We ran DFT-r2SCAN on a neutral Co vacancy (next to 6 Co, 5 Ni and 1 Pd) in Co5Pd4Ni3 in Cm (36-atom cell) and found that its density of states within about 0.4 eV of the Fermi level is 0.909 states/eV per atom, its spin polarisation near the Fermi level is -71.46 %, its net spin moment of the cell is 37.69 μB and its largest spin moment on one atom is 2.156 μB.